Simulation summary

With r2SCAN+rVV10, we obtain for orthorhombic yttrium carbide Y<sub>3</sub>C (Immm, #71) a ρ<sub>calc</sub> of 4.49 g/cc, an energy relative to the most stable decomposition products of 51 meV/atom, a cohesive energy of the solid of 5.46 eV atom⁻¹ and a N(E<sub>F</sub>) of 0.65 per eV per atom. With r2SCAN, we obtain for hexagonal yttrium cobalt boride YCo<sub>4</sub>B (P6/mmm, #191) a ρ<sub>calc</sub> of 7.54 g/cc, an energy relative to the most stable decomposition products of 57 meV/atom, a cohesive energy of the solid of 5.08 eV atom⁻¹ and a N(E<sub>F</sub>) of 0.57 per eV per atom. Calculations on triclinic AgBi<sub>24</sub>Te<sub>23</sub>Se<sub>24</sub> (P1, #1) with r2SCAN+rVV10 yield a ρ<sub>calc</sub> of 7.20 g/cc, an energy relative to the most stable decomposition products of 62 meV/atom, a cohesive energy of the solid of 2.86 eV atom⁻¹ and a N(E<sub>F</sub>) of 0.10 per eV per atom. Calculations on hexagonal Ho<sub>5</sub>Tl<sub>4</sub> intermetallic (P6<sub>3</sub>/mcm, #193) with r2SCAN yield a ρ<sub>calc</sub> of 11.16 g/cc, an energy relative to the most stable decomposition products of 8 meV/atom and a N(E<sub>F</sub>) of 0.64 per eV per atom. Calculations on cubic CdPo (F-43m, #216) with r2SCAN yield a ρ<sub>calc</sub> of 6.93 g/cc, an energy relative to the most stable decomposition products of -220 meV/atom and a cohesive energy of the solid of 1.99 eV atom⁻¹. Measurements on it find a density of 7.2 g/cm³ (sphalerite). With PBEsol, we obtain for ScCo3Al2 (P-3m1) a ρ<sub>calc</sub> of 6.22 g/cc, an energy relative to the most stable decomposition products of 14 meV/atom and a N(E<sub>F</sub>) of 0.22 per eV per atom. Calculations on VNi6Ge (Fm-3m) (no spin) with r2SCAN yield a ρ<sub>calc</sub> of 9.02 g/cc, a cohesive energy of the solid of 4.72 eV atom⁻¹ and a N(E<sub>F</sub>) of 1.10 per eV per atom. With r2SCAN, we obtain for Sc2BiS (Pnma) a ρ<sub>calc</sub> of 6.00 g/cc, an energy relative to the most stable decomposition products of 12 meV/atom, a cohesive energy of the solid of 4.80 eV atom⁻¹ and a N(E<sub>F</sub>) of 0.34 per eV per atom.